DFT results

Q: What does SOGGA give for tetragonal intermetallic MoAl in P4/nmm, no. 129?
A: The volume is 15.0 A^3/atom.

Q: What does DFT-LDA give for a (010)-oriented surface of monoclinic HgCu2SiSeTe3 in Cm, no. 8 (4.3 Å film) (remark: doubtful: the cells may differ in a second way, such as a distortion that only some of them made, so their differences needn't come from the stated change)?
A: The ionisation energy is 5.32 eV.

Q: What does MACE-MPA-0+D3(BJ) (machine-learned potential) give for a neutral H vacancy (10-fold site) in HfSeH2 in R-3m (32-atom cell, from the pure elements)?
A: The formation energy is 0.67 eV.

Task: estimate the r2SCAN meta-GGA result for a neutral Co vacancy in IrCoCu2Al6 in P3m1 (40-atom cell).
Answer: DOS within ~0.4 eV of EF 0.249 states/eV per atom